| Formula | Space group | System | Theory | Strong-absorption onset (α = 10 μm⁻¹) [eV] | Reflectance at 589 nm [%] | Index of refraction at 589 nm | k at 589 nm | Index of refraction at 193 nm | k at 193 nm |
|---|---|---|---|---|---|---|---|---|---|
| BeCaO2 | I-42d | +1.5% biaxial strain in the (001) plane, other dimensions held | DFT-HSE06 | 7.333 | 7.810 | 1.776 | 0.000 | 2.103 | 0.004 |
| SbInO3 | Pnma, orthorhombic | - | DFT-HSE06 | 3.590 | 15.96 | 2.330 | 0.000 | 2.603 | 1.107 |